DFT results

formula & case & theory & remark & quadrupole coupling C_Q of ²H [MHz] & field-gradient asymmetry η \\
\hline
low-density a-InGaZnO$_4$ (ρ = 5.24 g/cm³) & H atom (neighbours Zn at 1.63 Å (which has 2 O), Zn at 1.71 Å (3 O); nearest O at 2.58 and 3.10 Å; H at 2.24 Å) at an O vacancy holding two H (charge 0; as two H on metals; the missing O was bonded to 2 Ga and 1 Zn; nearest metals Zn at 1.7 Å, Ga at 2.0 Å, Ga at 2.7 Å, Zn at 2.8 Å and Zn at 3.5 Å) & r2SCAN meta-GGA & such values missed their lab check, which had only other elements; a learned potential made the glass; includes a lasting rearrangement of the glass & 0.057 & 0.49 \\